Simulation summary

B3LYP run on Na2ZnSnTe4 (I-4) finished: computed min. direct gap = 2.299 eV
PBEsol+DMFT run on Cr₂Pt₃Cu (P4/mmm) finished: highest long-lived on-site d-electron moment in the paramagnetic (PM) phase = 1.302 μB, maximum short-time (τ = 0) d-shell moment = 2.442 μB, m*/m_band = 2.312